Calculated properties

Formula  Symmetry  Method  Result  lab value
EuGe2-type BaSi₂  -  vdW-DF-cx  ρ 4.31 g/cm^3; energy relative to the most stable decomposition products -14 meV/atom; Fermi-level density of states 0.31 per eV per atom  density 4.26 g/cm³ (high-pressure form, EuGe2 type)
V6CoNi  Pm-3  r²SCAN  ρ 7.11 g/cm^3; energy relative to the most stable decomposition products 3 meV/atom; cohesive energy of the solid 4.84 eV per atom; Fermi-level density of states 0.98 per eV per atom  -
ScPt₆Sn  Fm-3m  r²SCAN  ρ 17.29 g/cm^3; energy relative to the most stable decomposition products 22 meV/atom; cohesive energy of the solid 5.92 eV per atom; Fermi-level density of states 0.44 per eV per atom  -
Zr₃ZnO  Cmcm  r²SCAN+rVV10  ρ 7.02 g/cm^3; energy relative to the most stable decomposition products -12 meV/atom; cohesive energy of the solid 5.86 eV per atom; Fermi-level density of states 0.63 per eV per atom  -